Simulation summary

Crystal  Space group  System  Method  Remark  CBM effective mass [m_0]  observed
CdPbO2  Pmm2  at 8 GPa  HISS  -  0.39  -
Si4H8N2S2  C2/c  -  r²SCAN+rVV10+SOC  -  1.19  -
RbCrS2O8  P-3  shear strain of +1.2% between the [0001] and [1-100] directions  HSE06  doubtful  7.80  -
AgGaS2  I-42d  keeping the AgGaSe2 lattice  r2SCAN  -  0.16  -
AgTaO3  C2/m  under an applied pressure of 3 GPa  SCAN  -  0.51  -
Sc2LiAgSe4  Ima2  -  r2SCAN  -  0.68  -
MoH3F3  R3m  under an applied pressure of 4 GPa  rMS-RPBEl  -  3.01  -
TaNbN2  Imm2  (001) plane strained biaxially by -1%  PBEsol  -  0.43  -
CsHg2TlTe4  I222  -  PBEsol+D3(BJ)  doubtful: it relaxed to a cell whose proportions differ from the given one's by over 8%  0.25  -
C6H6INO  P2_1  -  r²SCAN+D3(BJ)  doubtful  4.81  -
2H-MoTe2  P63/mmc  +1.5% biaxial strain in the (11-20) plane, other dimensions held  vdW-DF3-opt2  doubtful  0.55  -
CsO2Cl  Cmcm  (100) plane strained biaxially by +3%  mTASK  doubtful: the result may have an error that comes from the set-up or the analysis  1.29  -
AgSbS16F6  C2/c  -  LDA  -  2.64  -
BaIn2O4  P2_1/m  (100) plane strained biaxially by +1.6%  r2SCAN  -  0.33  -
AgC6F5  Cmcm  shear strain of +1.12% between the [001] and [100] directions  LDA  -  1.43  -
C14H18Ag2Cl4N2  C2/m  -  rVV10  doubtful  1.12  -
C6H18AlCl3N2  Pnma  +1% uniaxial strain parallel to [100]  rVV10  -  1.30  -
Cs2Hg2Br2I3Cl  Pm  +1.6% [001] uniaxial strain, lateral dimensions fixed  SOGGA  doubtful: the cell may not be fully relaxed  0.49  -
vacancy-ordered double perovskite Rb2SeBr6  -  -  PBEsol+D3  -  0.42  -
CsRb2ReO4  I-42m  -  r2SCAN  -  1.03  -
AuSbO2  C2/m  -  MGGAC  -  0.79  -
FeGa3  P4_2/mnm  shear strain of +6.75% between the [100] and [001] directions  GLLB-SC  -  1.21  -
Ca3CdNb2O9  P-3m1  -  AM05  -  0.73  -
Rb2SBr4  I4/mmm  -  rSCAN  -  0.71  -
C6H5N3OSe  P2_1  under an applied pressure of 6 GPa  N12  -  3.90  -
CsAsS3  Immm  -  M06-SX  doubtful  1.61  -
YScAl4N6  Pm  -1.2% uniaxial strain parallel to [001]  PBEsol  -  0.32  -
MgZn2SeTe2  P3m1  -  TASK  -  0.19  -
Hf2N2O  C2/m  (001) plane strained biaxially by -2%  r2SCAN  -  1.63  -
NaNbS2  P-6m2  ε_biax = -3% in the (0001) plane, all other strains zero  HLE17  -  0.63  -
PbCd5Se4Te2  P3m1  -  PBEsol  -  0.15  -
cinnabar (HgS)  P3221  at 0.5 GPa  LDA  doubtful  0.34  HgS (sphalerite, F-43m) at ambient pressure: electron mass 0.045 m_e